IrTaSi in Pnma, no. 62
functional: vdW-DF3-opt1
density of states within about 0.4 eV of the Fermi level: 0.320 states/eV per atom

In3CuAu12 in Amm2, no. 38, neutral vacant indium site (site 2 of 2), 32 atoms/cell
functional: PBEsol
density of states within about 0.4 eV of the Fermi level: 0.318 states/eV per atom

Cu3Au-type Ir3Ti, substitutional cadmium on the iridium site, site fraction 1/24
functional: r2SCAN
density of states within about 0.4 eV of the Fermi level: 0.657 states/eV per atom

W2Nb2S5Se3 in Pm, no. 6, substitutional phosphorus on the sulfur site (site 2 of 5), site fraction 1/10
functional: rVV10
density of states within about 0.4 eV of the Fermi level: 0.553 states/eV per atom

ZnV2N in R-3m, no. 166, neutral vacant zinc site, 28 atoms/cell
functional: r²SCAN+D3(BJ)
density of states within about 0.4 eV of the Fermi level: 0.616 states/eV per atom

Cu5Ge in R32, no. 155, substitutional gallium on the germanium site, site fraction 1/4
functional: r2SCAN
density of states within about 0.4 eV of the Fermi level: 0.266 states/eV per atom

Ga3RuSr2 in P63/mmc, no. 194
functional: r²SCAN+rVV10
density of states within about 0.4 eV of the Fermi level: 0.536 states/eV per atom

Ni2B in I4/mcm, no. 140, substitutional chlorine on the boron site, site fraction 1/8
functional: HSE06
density of states within about 0.4 eV of the Fermi level: 0.313 states/eV per atom

VSn3S6Se2 in P2/m, Ga substituting for Sn (site 2 of 3), 1 in 6
functional: rVV10
density of states within about 0.4 eV of the Fermi level: 0.411 states/eV per atom
spin polarisation near the Fermi level: 38.33 %
net spin moment of the cell: 0.904 μB
largest spin moment on one atom: 0.662 μB

Fe4ZnGaC2 in P-6m2, neutral Zn vacancy, 32-atom cell
functional: r2SCAN
density of states within about 0.4 eV of the Fermi level: 0.452 states/eV per atom
spin polarisation near the Fermi level: -50.08 %
net spin moment of the cell: 24.19 μB
largest spin moment on one atom: 1.719 μB

Cr2Ti2WC5 in R-3m
functional: PBEsol
density of states within about 0.4 eV of the Fermi level: 0.513 states/eV per atom
spin polarisation near the Fermi level: 19.72 %
largest spin moment on one atom: 1.060 μB

Al7Ag5Sr in Cm, no. 8
functional: r²SCAN+D3(BJ)+SOC
density of states within about 0.4 eV of the Fermi level: 0.240 states/eV per atom

Al6PtBa in P4/mmm, no. 123
functional: r2SCAN
density of states within about 0.4 eV of the Fermi level: 0.289 states/eV per atom

InLa2Si2 in P4/mbm, no. 127, neutral vacant silicon site, 30 atoms/cell
functional: rMS-RPBEl
density of states within about 0.4 eV of the Fermi level: 0.469 states/eV per atom

Mo13Nb3 in Pm-3m, no. 221
functional: OFR2
remark: doubtful
density of states within about 0.4 eV of the Fermi level: 0.493 states/eV per atom

Co8TiZr15 in Imm2, no. 44
functional: HSE06
density of states within about 0.4 eV of the Fermi level: 0.780 states/eV per atom

PtLaAs in P-6m2, no. 187, substitutional barium on the lanthanum site, site fraction 1/12
functional: PBEsol
density of states within about 0.4 eV of the Fermi level: 0.392 states/eV per atom

NiPd3Pt4Sn4 in Cm
functional: LDA
density of states within about 0.4 eV of the Fermi level: 0.347 states/eV per atom

Pt3VTiSi5 in P3m1, no. 156
functional: OFR2
density of states within about 0.4 eV of the Fermi level: 0.568 states/eV per atom

Nb3Al5 in P4/mmm, Ge substituting for Al (next to 6 Al and 6 Nb), 1 in 20
functional: r2SCAN
density of states within about 0.4 eV of the Fermi level: 0.416 states/eV per atom

PtTiSTe3 in P3m1, no. 156
functional: LDA
density of states within about 0.4 eV of the Fermi level: 0.707 states/eV per atom
largest spin moment on one atom: 0.003 μB

CdKCs2F6 in C2/m, no. 12, neutral vacant fluorine site (4-fold site), 30 atoms/cell
functional: r2SCAN
remark: doubtful
density of states within about 0.4 eV of the Fermi level: 0.507 states/eV per atom

GaZnRhIr in F-43m, no. 216
functional: WC
density of states within about 0.4 eV of the Fermi level: 0.275 states/eV per atom

Mo3WZr2 in R-3m, no. 166
functional: PBEsol
density of states within about 0.4 eV of the Fermi level: 0.588 states/eV per atom